{"compound": "TaNb2N3", "space_group": "P-6m2, hexagonal", "system": "+1% uniaxial strain along [11-20]", "method": "GGA-PBEsol", "c [angstrom]": 8.577, "crystallographic density Dx [g cm⁻³]": 10.57, "average nearest-neighbor distance [angstrom]": 2.211, "minimum first-shell coordination distance d_min of Ta [angstrom]": 2.210, "longest Ta bond length in the first coordination shell [angstrom]": 2.219, "average lateral strain [%]": -0.227}
{"compound": "Sr2HfRuO6", "space_group": "I4/m, tetragonal", "system": "+0.8% uniaxial strain along [100]", "method": "GGA-PBEsol", "c [angstrom]": 8.027, "crystallographic density Dx [g cm⁻³]": 7.192, "average nearest-neighbor distance [angstrom]": 2.111, "minimum first-shell coordination distance d_min of Hf [angstrom]": 2.041, "longest Hf bond length in the first coordination shell [angstrom]": 2.049, "average lateral strain [%]": -0.228}